First-principles data

Compound  Symmetry  Theory  Largest atom-resolved magnetic moment [μB]  Magnetization [T]  Absolute value of the spin polarization at E_F [%]  Magnetic energy difference ΔE = E_other − E_FM (lowest-energy other order) [meV per magnetic atom]
CuCo2Se3  P-3m1, #164  r²SCAN  1.86  0.00  0.00  -150